DFT results

| Formula | Symmetry | Functional | Bulk modulus B_0 [GPa] |
|---|---|---|---|
| orthorhombic GaNi8As2 | Immm, #71 | DFT-r2SCAN | 191 |
| orthorhombic Cu2SiO3 | Cmc21, #36 | DFT-r2SCAN | 67 |
| Pt2ZnAl3 | Pmc21 | DFT-r2SCAN | 142 |
| KBaTaS4 | P21/m | r²SCAN+rVV10 | 20 |